Computed values

HSE with exact exchange tuned to Koopmans' condition for each design gives a hole in MgO under strains of +1.3% and +1.3% a hopping barrier height of 0.101 eV and a residual energy E_res once the hole has left of 0.000 eV.